First-principles data

La2Mn3AuSi4 in C222, Zn substitutional on Mn (Zn(Mn)) (site 3 of 3), site fraction 1/9 / LDA / density of states within about 0.4 eV of the Fermi energy: 0.821 states/eV per atom / DOS spin polarization near EF: -13.40 % / cell spin magnetic moment: 14.79 μB / maximum site-projected spin moment: 2.431 μB
ordered In0.5Ga0.5S in P-3m1, freestanding sheet, thickness of 3 layers / PBE+D3(BJ) (remark: doubtful) / valence band maximum below the vacuum level: 6.13 eV
TiSi, film with its surfaces parallel to the (010) planes, ~12 Å thick, outermost Ti replaced by Ta / PBE / density of states within about 0.2 eV of the Fermi energy: 0.658 states/eV per atom
(11-20)-oriented L11 NiCu surface in R-3m, 5.0 Å slab / PBE / mean NN distance: 2.429 Å / film thickness t from the outermost nuclear positions: 3.714 Å / minimum nearest-neighbour distance: 2.402 Å